When rhombohedral Zn$_{5}$S$_{2}$Se$_{2}$Te (R3m, No. 160) (biaxially strained by +0.8% in the (0001) plane) is calculated with LDA, the theoretical bandgap energy is 0.27 eV.
We ran PBE on cubic TaHf$_{2}$ (Fd$\bar{3}$m, No. 227) and found that its theoretical bandgap energy is 0.00 eV.